First-principles data

[r2SCAN+rVV10] amorphous Ta2O5 film surface with an areal OH density of 4.7/nm², tetrakis(dimethylamido)hafnium adsorbed, simulation cell cross-section 1.27 nm² (remark: one patch of a glass that a learned potential made; the slab has a lower form): shortest distance from the molecule's N to the surface's Ta = 2.14 Å, shortest distance from the molecule's Hf to the surface's O = 2.17 Å, shortest distance from the molecule's N to the surface's H = 1.75 Å, elongation of the molecule's most stretched Hf-N bond on adsorption = 15 %, net Bader charge of the adsorbed molecule = 0.25 e